First-principles data

compound; functional; remark; Al–O bond length in the adsorbate [Å]; C–O bond length in the adsorbate [Å]
Al(CH3CH(CH2)CH3)2(CH3O) adsorbed on Al-terminated D023-ZrAl3(110); rev-vdW-DF2; some starts fell apart, so it may be short-lived; 1.88; 1.43